Formula, Space group, Theory, Electronic DOS at the Fermi energy [per eV per atom]
Ti2Fe5AlB2, P4/mbm, r2SCAN, 0.60
SrFe₄Al₈, I4/mmm, r2SCAN, 0.48
Zr3Te4, P63/m, r2SCAN+rVV10, 0.29
HfGeTe, P4/nmm, r2SCAN+rVV10, 0.19
Y₃RuIr₂In₂Sn, Amm2, r2SCAN, 0.67
BaCr₂P₂, I4/mmm, r2SCAN, 0.52
Ni₂AlO₄, Imma, r2SCAN+U, 0.17
NbFeRh₆, P4/mmm, r2SCAN, 0.63
CaPtCd, Pnma, r2SCAN, 0.34
La₂MnAgN, P4/mmm, r2SCAN, 0.75
CaRh₂Zn₃, P6/mmm, r2SCAN, 0.29
Sr2Pt3InSi4, P-4m2, r2SCAN, 0.35
Ta₃Co₅B₂, P4/mbm, r2SCAN, 0.26
AgNbTe₂, Cm, r2SCAN+rVV10, 0.23
Zr₂GaAl₂, Fdd2, r2SCAN, 0.43
C14 Laves phase Na₂Ba, P6₃/mmc, r2SCAN, 0.70